Compound & Space group & System & Method & Remark & Result & measured \\
\hline
chalcopyrite CdSnP₂ & - & - & HSE06 hybrid DFT & - & calculated band gap Eg 1.18 eV & band gap = 1.14 eV \\
tetragonal Ba₂Ag₂SeTeF₂ & P4mm & - & r²SCAN+D3(BJ)-ATM & - & static k value 13.2 & - \\
Mo2Si3C5 & R3m & -1.5% uniaxial strain along [0001] & r2SCAN meta-GGA & - & electronic DOS in a window of about ±0.2 eV centered on the Fermi energy 0.301 states/eV per atom; strain energy 3.487 meV/atom; σ (uniaxial, tension positive) -6.505 GPa & - \\
orthorhombic Nb₅Mo & Cmmm & - & HSE06 hybrid DFT & - & mean atomic volume 17.4 Å³/atom & - \\
cubic perovskite CsYbCl₃ & Pm-3m & under uniaxial strain of +0.8% in the [110] direction & HSE06 hybrid DFT & - & calculated band gap Eg 3.16 eV & - \\
trigonal LaY₂NC₂ & P-3m1 & (0001) in-plane biaxial strain of +2% & DFT (PBEsol) & - & electronic DOS in a window of about ±0.2 eV centered on the Fermi energy 1.123 states/eV per atom; strain energy 9.463 meV/atom; average in-plane stress (σxx + σyy)/2 (tensile > 0) 4.372 GPa & - \\
monoclinic Mo₃S₃Se₂Te & Cm & (001) in-plane biaxial strain of +1.5% & r²SCAN+D3(BJ) & without LO-TO splitting & highest optical phonon frequency at Γ 420 1/cm & - \\
zinc-blende InN & - & -4.5% equibiaxial strain in (110), other strain components zero & r2SCAN meta-GGA & doubtful: the gap is so narrow that the bands may be crossed or inverted & calculated band gap Eg 0.03 eV & unstrained InN (zincblende, F-43m): band gap = 0.61 eV (direct) \\
Ta4NbVC3 & P3m1 & - & DFT (PBEsol) & - & electron-phonon resistivity at 300 K 26.1 micro-ohm cm & - \\
ScGaO3 & P63/mmc & - & HSE06 hybrid DFT & - & lowest zone-center optical phonon frequency (negative if imaginary) 115.0 1/cm & - \\
cubic Nb₃Ru & Fm-3m & 5 GPa & HISS & - & lowest zone-center optical phonon frequency (negative if imaginary) 211.9 1/cm & - \\
SrTaIr & P4/nmm & - & HSE06 hybrid DFT & - & electronic DOS in a window of about ±0.2 eV centered on the Fermi energy 0.548 states/eV per atom & - \\
monoclinic InTaSe₄ & P2/c & - & SevenNet-l3i5 (machine-learned potential) & - & K0 38 GPa & - \\
RbCsGaF5 & Pmmm & - & r²SCAN+D4 & - & conduction-band effective mass 0.56 m_e & - \\
trigonal InGa₅P₅Sb & P3m1 & (0001) in-plane biaxial strain of +2.4% & DFT (PBEsol) & - & calculated band gap Eg 0.00 eV & - \\
VIrCo & P63/mmc & +1.5% biaxial strain in the (0001) plane, other dimensions held & HSE06 hybrid DFT & - & calculated band gap Eg 0.00 eV & - \\